{"formula": "bare, unpassivated NiSi(010) (space group No. 62, Pnma setting, b shortest)", "case": "surface Si atom (bonded to 4 Ni and Si, and to C of the adsorbate; 0.2 Å above the adsorbate-free surface's top heavy atom) beside reacted CH2F2 (split into CH2F (on Si) and F (on Si)), adsorption density 0.89 nm⁻²", "xc": "r²SCAN+rVV10", "remark": "the thin slab distorts; the surface is metastable, as it has a lower form; other products may be lower", "min. Si-Ni bond distance [Å]": 2.29, "max. Si-Ni bond distance [Å]": 2.46, "d_Si-Si [Å]": 2.48, "Si–C(ads) bond length [Å]": 1.91}